DFT results

Mo2NiRh (space group Pmmm), (110)-oriented surface, 4.4-Å-thick slab by r2SCAN → work function 4.83 eV